Calculated properties

formula & system & method & remark & Arrhenius activation energy of molecular desorption (400 °C) [eV] & log10 of the rate constant of molecular desorption in s⁻¹ (250 °C) & log10 of the rate constant of molecular desorption in s⁻¹ (400 °C) & log10 of the rate constant of molecular desorption in s⁻¹ (550 °C) \\
\hline
a-SiO2 slab with 4.1 surface OH per nm² & MoCl5 adsorbed on a full inhibitor layer of 1,3-diisopropylimidazol-2-ylidene (bound by IiPr + H* → C9H17N2*; 0.7 per nm²), lateral cell area: 1.45 nm² & transition-state theory on rev-vdW-DF2//r2SCAN+rVV10 & not checked against measurements; one patch of a glass that a learned potential made; the slab has a lower form; with estimated vibrations & 1.98 & 0.0 & 4.2 & 6.9 \\